Ti₂TaNbC₄ (space group No. 166), V(Ti)⁰ center, 32-atom supercell, elemental reference states / PET-MAD-S 1.6 (machine-learned potential) / defect formation energy 6.8 eV
NbSi₂ (space group No. 151), V(Nb)⁰ center, 27-atom supercell, Si-rich conditions / DFT-PBEsol / defect formation energy 2.1 eV
NaBa4CuC2O10 (space group I-42m), neutral C vacancy, 36-atom cell, from the pure elements / MACE-MPA-0 (machine-learned potential) / defect formation energy 6.8 eV
Ca₂AlNbO₆ (space group No. 14), Oᵢ⁰ center, 40-atom supercell, elemental reference states / rMS-RPBEl (remark: doubtful: it includes the strain energy of another functional's geometry) / defect formation energy 2.2 eV
Y₂AuCuSi₂ (space group No. 187), V(Au)⁰ center, 24-atom supercell, elemental reference states / DFT-HSE06 (remark: doubtful: it includes the strain energy of another functional's geometry) / defect formation energy 1.8 eV
TiAuZnGa (space group Pmmm), neutral Ga-on-Au antisite, 32-atom cell, from the pure elements / DFT-r2SCAN / defect formation energy -0.3 eV
Ni₃AuSb₈ (space group No. 148), Ni(Sb)⁰ center (next to 3 Ni and 1 Sb), 48-atom supercell, elemental reference states / r2SCAN+rVV10 / defect formation energy 2.5 eV
glaserite-type Rb₃NaRu₂O₈, Rbᵢ⁰ center, 28-atom supercell, elemental reference states / DFT (LDA) (remark: doubtful: it includes the strain energy of another functional's geometry) / defect formation energy 0.8 eV
NbMo₄SSe₉, Mo(Se)⁰ center (site 2 of 5) in a sheet, 30-atom supercell, elemental reference states / DFT-r2SCAN / defect formation energy 4.0 eV
TaNbAs₂ (space group No. 44), V(As)⁰ center (next to 2 Nb and 4 Ta), -2.4% biaxial strain in the (001) plane ({001} in the parent tetragonal cell), 36-atom supercell, referenced to the pure elements / MACE-MPA-0 (machine-learned potential) / defect formation energy 3.2 eV
SrCeN₂ (space group No. 166), V(Sr)⁰ center, 28-atom supercell, elemental reference states / DFT-r2SCAN / defect formation energy 4.9 eV
Mg₂RuSn (space group No. 194), Mg(Ru)⁰ center, 32-atom supercell, elemental reference states / DFT (LDA) (remark: doubtful: it includes the strain energy of another functional's geometry) / defect formation energy 0.4 eV